Calculations on tetragonal PbTiO₃ with vdW-DF-cx yield a calculated lowest direct bandgap of 2.09 eV.

Calculations on scheelite-type BaMoO₄ (on the r2SCAN structure) with LC-ωPBE yield a calculated lowest direct bandgap of 11.17 eV. In the lab, BaMoO4 (I41/a) shows an optical gap of 4.3 eV (scheelite, powder, solid-state synthesis at 900 C, crystallite size 154 nm, UV-Vis absorption).

With DD-RSH-CAM with spin-orbit coupling, we obtain for Ba2 O8 V2 Zn1 (P2₁/c, monoclinic) (on the r2SCAN structure) a calculated lowest direct bandgap of 7.10 eV.

With HSE06+D3, we obtain for Ag2MoI4O14 (C2/c) a calculated lowest direct bandgap of 3.62 eV.